monoclinic Nb24As17S10 in Cm was studied in DFT-r2SCAN, where its cell volume per atom equals 18 Å³ per atom.